Calculated properties

According to PBE, ordered InP0.75As0.25 (Amm2) has a hole effective mass (harmonic mean over directions) of 0.108 m_0. According to rigid-ion Morse (force field), ZrGeO4 (Cmmm) has a wavenumber of the lowest-lying optical phonon at the Brillouin zone centre (negative if imaginary) of 137.4 cm^-1. According to MACE-MPA-0 (machine-learned potential), ordered InP0.5Sb0.5 (R3m) (P = 6 GPa) has a volume of 28.2 Å^3/atom. At the r2SCAN level, La3TiAl2O9 (Cmmm) ((001) in-plane biaxial strain of -0.8%) shows a volume of 11.2 Å^3/atom. At the WC level, Sr2N (R-3m) (uniaxial strain ∥ [0001]: +0.8%) (remark: without LO-TO splitting) shows an ω_max(Γ) of 372 cm^-1. At the PBE level, Li2NiAlO4 (C2/m) ((001) in-plane biaxial strain of -1.5%) shows a computed E_gap of 0.00 eV. At the PBE+D3(BJ) level, TaSe2 (P6_3/mmc) shows a second-order elastic constant C33 of 61.30 GPa, a second-order elastic constant C44 of 9.19 GPa and a Hill-averaged Poisson ratio of 0.279. According to r2SCAN+rVV10, VMnP2S6 (C2) (remark: doubtful) has a hole effective mass (harmonic mean over directions) of 2.866 m_0. At the PBEsol level, PtNiSi (F-43m) (remark: without LO-TO splitting) shows an ω_max(Γ) of 280 cm^-1. At the GFN1-xTB (tight binding) level, NbMoS4 (P-6m2) (+3% biaxial strain in the (0001) plane) shows a N(E_F) of 1.095 states/eV per atom, a ΔE vs. the undeformed cell of 15.63 meV/atom and a direction-averaged in-plane stress σ_ip (positive for tension) of 4.551 GPa. According to r2SCAN, SiC (P6_3/mmc) has a density of states within about 0.2 eV of the Fermi energy of 0.078 states/eV per atom. According to r2SCAN, Au3Ag2Sn (C2/m) ((001) in-plane biaxial strain of -1%) has a d_max from Ag to its first coordination shell of 3.556 angstrom and an out-of-plane strain ε_⊥ for the (001) orientation of 1.078 %. According to PET-OMAD-S (machine-learned potential), B2PN (P-4m2) has a formation energy per atom of -0.38 eV per atom. At the PBE level, rutile HfO2 (P42/mnm) (remark: doubtful: it includes the strain energy of another functional's geometry) shows a total energy with respect to the anatase phase of 26.96 meV/atom. At the PBE+D3 level, SnZn5S6 (P3m1) shows a formation energy per atom of -0.78 eV per atom. At the PBE level, Pb2HfTiO6 (Pmm2) (+0.5% biaxial strain in the (001) plane) shows a ΔE vs. the undeformed cell of 0.397 meV/atom and a direction-averaged in-plane stress σ_ip (positive for tension) of 0.908 GPa.